Within r2SCAN+rVV10 on rescaled r2SCAN geometries, F<sub>i</sub> migration in Mo<sub>2</sub>C (Pbcn, No. 60) (remark: not checked against measurements) is found to have a classical migration barrier in the [001] direction (no zero-point correction) of 0.44 eV and a ZPE-corrected migration barrier in the [001] direction (ZPE from r2SCAN) of 0.43 eV.
F migration by the interstitial mechanism in Os (P63/mmc) was studied in PBEsol on rescaled r2SCAN geometries (remark: not checked against measurements; reaching this path from the most stable site may cost more), where its classical migration barrier in the [001] direction (no zero-point correction) equals 1.02 eV and its ZPE-corrected migration barrier in the [001] direction (ZPE from r2SCAN) equals 0.96 eV.
Cl<sub>i</sub> migration in TaN (P-6m2, No. 187) (in its equilibrium configuration Cl kicks out a host N atom and occupies its site) was studied in PBEsol on rescaled r2SCAN geometries (remark: not checked against measurements; the small cell strains the interstitial, raising its energy; the small cell strains the saddle, raising its energy; a lower path may have been missed; reaching this path from the most stable site may cost more), where its classical migration barrier in the [001] direction (no zero-point correction) equals 3.55 eV and its ZPE-corrected migration barrier in the [001] direction (ZPE from r2SCAN) equals 3.53 eV.
Within RPBE on rescaled r2SCAN geometries, B<sub>i</sub> migration in TiSi<sub>2</sub> (Cmcm, No. 63) (B kicks out Si and takes its lattice site en route) (remark: not checked against measurements; one hop wasn't confirmed by a DFT saddle, so a barrier may be higher; reaching this path from the most stable site may cost more) is found to have a classical migration barrier in the [001] direction (no zero-point correction) of 1.24 eV and a ZPE-corrected migration barrier in the [001] direction (ZPE from r2SCAN) of 1.20 eV.